MACE-MPA-0 (machine-learned potential) gives a neutral missing La atom (V_La) in monoclinic lanthanum oxide (C2/m, no. 12) (in-plane strain: -2.4% biaxial, plane: (10-10), cell size: 30 atoms, μ_O at the O-rich limit) a defect formation energy of 1.7 eV. MACE-MPA-0 (machine-learned potential) predicts that a neutral S-on-Mo antisite (site 2 of 2) in SnMo3S8 (P-6m2) (36-atom cell, from the pure elements) (remark: doubtful: it includes the strain energy of another functional's geometry) has a defect formation energy of 5.2 eV.